Within DFT-LDA, Sc2Pt4Zn3 (C2/m) is found to have a density of states within about 0.4 eV of the Fermi level of 0.338 states/eV per atom. The (010) surface of MgCd2Te3 (Cc) (6.9 Å film) was studied in r2SCAN meta-GGA, where its ionization potential equals 5.6 eV. VRh$_5$(010) surface (Cmmm) (22.5 Å thick layer) was studied in r2SCAN meta-GGA, where its density of states within about 0.2 eV of the Fermi level equals 0.846 states/eV per atom. Within optB86b-vdW, neutral antisite As on the In sublattice (site 4 of 4) in In$_6$PAs$_5$ (R3) (periodic cell with 48 atoms) is found to have a calculated gap between filled and empty levels of 0.000 eV. Al substituting for B in SrB2PtO6 (R-3) (1 in 8) was studied in DD-RSH-CAM, where its calculated widest gap near the Fermi level equals 5.288 eV and its calculated gap between filled and empty levels equals 5.288 eV. Within r2SCAN+D3(BJ)-ATM, a neutral Ga-site vacancy (site 2 of 2) in HgGa$_2$Se$_3$Te (P1) (periodic cell with 35 atoms) is found to have a net spin moment of the cell of 1 μB and a largest spin moment on one atom of 0.309 μB. Within MACE-MPA-0 (machine-learned potential), Cs$_2$K$_2$Ta$_3$BiO$_{12}$ (Fmmm) is found to have a formation energy of -2.3 eV per atom. BaInP (Pnma) was studied in r2SCAN meta-GGA, where its lattice constant a equals 7.713 Å, its lattice constant b equals 5.031 Å, its lattice constant c equals 9.416 Å, its density equals 5.147 g/cm³, its mean distance to the nearest neighbour equals 2.809 Å and its shortest distance between two atoms equals 2.609 Å.